DFT results

PBEsol predicts that tetragonal PbTiO3 (P4mm) has an a-axis length of 3.875 Å, a unit-cell parameter c of 4.190 Å, a calculated density of 7.998 g/cc, an average distance from each atom to its closest neighbor of 1.999 Å and an average distance from Pb to its 8 nearest neighbors of 2.645 Å. Measurements on PbTiO3 (P4mm) find a = 3.903, c = 4.152 Å (tetragonal perovskite) and a density of 7.97 g/cm³ (tetragonal perovskite).
r2SCAN gives rhombohedral B4C (R-3m) an a-axis length of 5.632 Å and a unit-cell parameter c of 12.08 Å. Experiment gives it a = 5.6, c = 12.1 Å.
r2SCAN gives K incorporated on the La sublattice (KLa) in AuLa (Cmcm, #63) (site fraction 1/12) an a-axis length of 4.033 Å, a unit-cell edge length b of 11.44 Å, a unit-cell parameter c of 4.828 Å, a mean dopant-site bond length (CN = 7) of 3.336 Å and a relative variation of the volume per atom of 0.716 %.
r2SCAN predicts that Br incorporated on the S sublattice (BrS) (site 5 of 5) in S$_{5}$SeZn$_{6}$ (P3m1, #156) (site fraction 1/20) has an a-axis length of 3.869 Å, a unit-cell parameter c of 18.93 Å, a mean dopant-site bond length (CN = 4) of 2.660 Å and a relative variation of the volume per atom of 1.808 %.
PBEsol predicts that Cu substituting for Zn in Mg3ZnO4 (Pm-3m) (1 in 4) has an a-axis length of 4.224 Å, a mean dopant-site bond length (CN = 6) of 2.122 Å and a relative variation of the volume per atom of -0.313 %.
PBEsol predicts that Zn incorporated on the Ag sublattice (ZnAg) in argentous oxide (Ag$_{2}$O) (P4$_{2}$/nnm, #134) (-0.8% biaxial strain in the (001) plane, 1/16 doping) has an a-axis length of 4.671 Å, a unit-cell parameter c of 4.658 Å, a mean dopant-site bond length (CN = 2) of 1.823 Å and a relative variation of the volume per atom of -3.252 %.
r²SCAN+D3(BJ) gives SnSSe (Cm) an a-axis length of 13.80 Å, a unit-cell edge length b of 3.745 Å, a unit-cell parameter c of 8.954 Å, a calculated density of 5.141 g/cc, an average distance from each atom to its closest neighbor of 2.614 Å and a ∠(a, c) of the conventional cell of 105.7 deg.
PBE+D3(BJ) gives MoSe$_{4}$Ta (P$\bar{6}$m2, #187) an a-axis length of 3.353 Å and a unit-cell parameter c of 12.65 Å.
PBE predicts that Sr2HfNbO6 (P4/mmm, no. 123) has an a-axis length of 5.802 Å, a unit-cell parameter c of 4.096 Å, a calculated density of 6.535 g/cc, an average distance from each atom to its closest neighbor of 2.208 Å and an average distance from Nb to its 6 nearest neighbors of 2.035 Å.
r2SCAN predicts that AgCl$_{6}$CsKSc (F$\bar{4}$3m, #216) has an a-axis length of 10.39 Å.
PBE gives Ge incorporated on the Al sublattice (GeAl) (site 2 of 5) in Al$_{2}$AsP (P$\bar{3}$m1, #164) (site fraction 1/24) an a-axis length of 3.697 Å, a unit-cell parameter c of 23.65 Å, a mean dopant-site bond length (CN = 8) of 2.687 Å and a relative variation of the volume per atom of 0.626 %.
PBE+D3(BJ) predicts that a Sb substitutional (SbSe) in elemental selenium (Se) (P3$_{1}$21, #152) (site fraction 1/27) has an a-axis length of 4.054 Å, a unit-cell parameter c of 5.143 Å, a mean dopant-site bond length (CN = 2) of 2.662 Å and a relative variation of the volume per atom of -0.463 %.
r2SCAN predicts that Se substituting for Br in Ag3SBr (R3) (14.3% Se) has an a-axis length of 6.758 Å, a unit-cell parameter c of 8.413 Å, a mean dopant-site bond length (CN = 6) of 2.772 Å and a relative variation of the volume per atom of -0.805 %.
PBE predicts that P incorporated on the O sublattice (PO) (site 1 of 4) in Mg$_{5}$O$_{6}$Zn (P2/m, #10) (site fraction 1/12) has an a-axis length of 5.307 Å, a unit-cell edge length b of 3.123 Å, a unit-cell parameter c of 7.659 Å, a mean dopant-site bond length (CN = 6) of 2.365 Å and a relative variation of the volume per atom of 9.245 %.
PBE predicts that GeSiSn$_{2}$ (P3m1, #156) has an a-axis length of 4.283 Å, a unit-cell parameter c of 7.245 Å, a calculated density of 4.879 g/cc, an average distance from each atom to its closest neighbor of 2.611 Å and a minimum pair distance r$_{min}$ (H atoms omitted) of 2.567 Å.
LDA predicts that Ga incorporated on the Al sublattice (GaAl) in AlC$_{2}$W$_{3}$ (P6$_{3}$/mmc, #194) (with 16.7% gallium) has an a-axis length of 3.031 Å, a unit-cell parameter c of 18.34 Å, a mean dopant-site bond length (CN = 12) of 2.894 Å and a relative variation of the volume per atom of -0.187 %.